First-principles data

Ni9Ga2Sb (space group P4/mmm), 121Sb Mössbauer spectrum by DFT-r2SCAN => isomer shift against InSb (Sb) 2.73 mm/s, quadrupole coupling (Sb) -2.12 mm/s, field gradient Vzz (Sb) 4.84 ×10²¹ V/m², field gradient's asymmetry (Sb) 0.00
Au6In2Sb (space group No. 164), recoil-free γ-ray resonance absorption by antimony-121 by DFT-r2SCAN => isomer shift against InSb (Sb) -2.58 mm/s
AuInSb (space group P3m1), 121Sb Mössbauer spectrum by r²SCAN+rVV10 => isomer shift against InSb (Sb) -1.81 mm/s, quadrupole coupling (Sb) -0.15 mm/s
Ba4GdSbO8 (space group No. 65), recoil-free γ-ray resonance absorption by antimony-121 by DFT-r2SCAN => isomer shift against InSb (Sb) 8.05 mm/s, quadrupole coupling (Sb) -0.61 mm/s, field gradient Vzz (Sb) 1.40 ×10²¹ V/m², field gradient's asymmetry (Sb) 0.67